* amorphous InGaZnO₄ quenched at 270 K/ps, O atom (bonded to 1 In, 2 Ga and 1 Zn at 1.81 to 2.35 Å), quenched, defect-free, sample ID 7: LAK on r2SCAN geometries (remark: such values missed their lab check; a learned potential made the glass) NQCC C_Q for ¹⁷O 2.13 MHz